* monoclinic Ca2AlTiO6 (C2/m, no. 12): DFT (r2SCAN) Al–O nearest-neighbor distance 1.87 Å, Ti–O nearest-neighbor distance 1.93 Å, Ca–O nearest-neighbor distance 2.39 Å
* rhombohedral KBaY(BO3)2 (R3m, no. 160): r²SCAN with spin–orbit coupling spin-splitting energy ΔE (VB) 0.00 meV, spin splitting of the conduction band 0.00 meV
* monoclinic BiAlS3 (P21/c, no. 14): r²SCAN+rVV10 Al–S nearest-neighbor distance 2.30 Å, Bi–S nearest-neighbor distance 2.58 Å
* PrGdCu2O2S2 (P4mm): r²SCAN shifted to the HSE06 gap refractive index extrapolated to infinite wavelength 2.51, ion-clamped dielectric constant 6.28, refractive index n (λ = 589 nm) 2.65, optical birefringence (λ → ∞) 0.109, Δn(589 nm) 0.146, V_d 12
* rhombohedral SnGeO3 (R-3, no. 148): DFT (r2SCAN) mean Bader charge on tin atoms 1.46 e, mean Bader charge on germanium atoms 2.48 e, mean Bader charge on oxygen atoms -1.31 e
* trigonal Rb3NaCa2F9 (P-3m1, no. 164): DFT (r2SCAN) Ca 3d partial density of states at the Fermi level per eV per Ca atom 0.011, F 2p partial density of states at the Fermi level per eV per F atom 1.38
* orthorhombic Zr5Ge2Si2 (Cmce, no. 64): DFT (r2SCAN) mean Bader charge on zirconium atoms 1.35 e, mean Bader charge on germanium atoms -1.69 e, mean Bader charge on silicon atoms -1.69 e
* rhombohedral KNa2PrCl6 (R3, no. 146): r²SCAN+rVV10 E_form -2.4 eV/atom